Calculated properties

orthorhombic Sc3NiZn2(010) surface (Cmmm), 13.7 Å slab by DFT-PBEsol (remark: doubtful) → mean density of states in a window of roughly ±0.2 eV centred on E_F 0.789 states/eV per atom
hexagonal GdNiAl(10-10) surface (P-62m), 5.9 Å slab by DFT-r2SCAN → mean density of states in a window of roughly ±0.2 eV centred on E_F 0.759 states/eV per atom, near-E_F spin polarization 20.15 %, maximum local spin moment 7.202 Bohr magnetons
orthorhombic Nb(001) surface (Cccm), 7.2 Å slab by DFT-r2SCAN → mean density of states in a window of roughly ±0.2 eV centred on E_F 1.386 states/eV per atom
orthorhombic TiTaMo4(100) surface (Cmmm), 8.9 Å slab by v2-sregTM (remark: doubtful) → mean density of states in a window of roughly ±0.2 eV centred on E_F 0.839 states/eV per atom
Au8ZnAl2 (P-1), (001) surface, 19.8 Å film by DFT-r2SCAN (remark: doubtful: the cells may differ in a second way, such as a distortion that only some of them made, so their differences needn't come from the stated change) → mean density of states in a window of roughly ±0.2 eV centred on E_F 0.290 states/eV per atom
HfTi2Al4 (I4/mmm), (101) surface, 8.3 Å film by SOGGA → mean density of states in a window of roughly ±0.2 eV centred on E_F 0.834 states/eV per atom
rhombohedral Mo3Co3Al2(10-10) surface (R32), 4.0 Å slab by r²SCAN+rVV10 → mean density of states in a window of roughly ±0.2 eV centred on E_F 1.098 states/eV per atom
orthorhombic Sr2Au(001) surface (Pnnm), 11.2 Å slab by DFT-HSE06 → mean density of states in a window of roughly ±0.2 eV centred on E_F 0.518 states/eV per atom